Simulation summary

a single Fe atom adsorbed at an A-type, square-microfaceted step of Au(111) was studied in RPBE (remark: the adatom is metastable, as it's lower once it enters or rearranges the surface), where its adsorption energy difference between the foot of the step and the terrace (step minus terrace, negative if the step is favored) equals -0.700 eV. the gas-phase ligand exchange BBr2CH2CH3 + Zn(C2H5)2 → BBr(CH2CH3)2 + Zn(C2H5)Br was studied in ωB97M-V//ωB97X-D3(BJ) (remark: not checked against measurements), where its ΔH‡(298 K) relative to separated reactants on the singlet surface equals -1.6 kJ mol⁻¹. A pair made of a zinc-for-aluminum substitution and a carbon-for-aluminum substitution in sapphire (alumina) (charge +2, spin 1, about C1 symmetry, nucleus: O with 3 Al at 1.86 to 2.06 Å, 2.73 Å from the atom with the most spin) was studied in PBEsol on HSE06 geometries, where its a_iso(¹⁷O) equals -11.7 MHz, its anisotropic ¹⁷O hyperfine coupling constant b (A∥ = a + 2b) equals -42.6 MHz, its e²qQ/h for ¹⁷O equals -7.83 MHz and its Voronoi spin population of the atom equals 0.556 electrons. Within PBE0-D3(BJ)/SMD//B3LYP-D4, the reaction of Si(NH2)(NHSiH3)3 with H2O2 in water to give SiH3(NH2) and Si(NH2)(OOH)(NHSiH3)2 (1 M undissociated species in pure water, implicit solvent only) (remark: checked against only a few measurements) is found to have a reaction Gibbs energy ΔrG at 25 °C of -18.2 kJ mol⁻¹.